Simulation summary

r2SCAN+U run on Ca3FeAlSi3O12 (space group Ia-3) finished: magnetic moment = 0.00 Bohr magnetons per atom
r2SCAN+rVV10 run on Pr8O7Br8 (space group P-4m2) (remark: 4f moments left out) finished: magnetic moment = 0.00 Bohr magnetons per atom
r2SCAN+rVV10 run on Sc2W3O12 (space group Pbcn) finished: magnetic moment = 0.00 Bohr magnetons per atom
HSE run on CaB2C2 (space group P4/mbm) finished: magnetic moment = 0.00 Bohr magnetons per atom
r2SCAN+rVV10 run on Rb2CdO2 (space group Pbcn) finished: magnetic moment = 0.00 Bohr magnetons per atom
r2SCAN+rVV10 run on Ba3In2O5Cl2 (space group I4/mmm) finished: magnetic moment = 0.00 Bohr magnetons per atom
r²SCAN run on PdScO2 (space group R-3m) finished: magnetic moment = 0.00 Bohr magnetons per atom
GGA-PBEsol run on SrPd2As2 (space group I4/mmm) finished: magnetic moment = 0.00 Bohr magnetons per atom
r2SCAN+rVV10 run on ordered Bi2Se1.5S1.5 (space group Pmc21) finished: magnetic moment = 0.00 Bohr magnetons per atom
r²SCAN run on PbIr2O6 (space group P-31m) finished: magnetic moment = 0.22 Bohr magnetons per atom
r²SCAN run on Hf2MnIr (space group Amm2) finished: magnetic moment = 0.74 Bohr magnetons per atom
r2SCAN+rVV10 run on Ge2Nb5S10 (space group Cmcm) finished: magnetic moment = 0.00 Bohr magnetons per atom